Computed values

bilayer of WSiGeN4 (N-Si-N-W-N-Ge-N from the bottom) on MoSi2N4 in AbBcBbA AcCbCcA stacking, sites lettered from the bottom, anions in capitals, strained to a common lattice | optB86b-vdW (remark: not checked against measurements) | energy relative to AbBcBbA BaAcAaB stacking: 80.44 meV per unit cell | interlayer spacing between the facing atomic planes: 3.463 Å | electrostatic potential step (vacuum above minus below): -545.2 mV